Computed values

At the r2SCAN meta-GGA level, lanthanum palladium copper germanide (La₂PdCuGe₂) (P-6m2) shows a mean atoms-in-molecules (AIM) charge on La of 1.59 e, a mean atoms-in-molecules (AIM) charge on Pd of -0.91 e, a mean atoms-in-molecules (AIM) charge on Cu of -0.41 e and a mean atoms-in-molecules (AIM) charge on Ge of -0.93 e.
According to r2SCAN meta-GGA, LuMn6Sn6 (P6/mmm) has a Lu 5d PDOS at EF (states/eV/Lu atom) of 0.52, a Lu 4f PDOS at EF (states/eV/Lu atom) of 0.001, a Mn 3d PDOS at EF (states/eV/Mn atom) of 0.66, a Sn 5s PDOS at EF (states/eV/Sn atom) of 0.024 and a Sn 5p PDOS at EF (states/eV/Sn atom) of 0.25.